First-principles data

Formula	Case	Functional	Signed height from the midplane of the layer, positive above [angstrom]	Atoms-in-molecules (AIM) charge on K [e]	Hirshfeld spin moment of K [Bohr magnetons]	Spin moment of the whole cell (N↑ − N↓) [Bohr magnetons]	Minimum K–N separation [angstrom]	Minimum K–B separation [angstrom]
single K atom on a freestanding h-BN sheet, one layer thick, with one N atom removed	at the transition state for crossing the sheet	r2SCAN+rVV10	0.23	0.74	0.00	0	2.21	2.47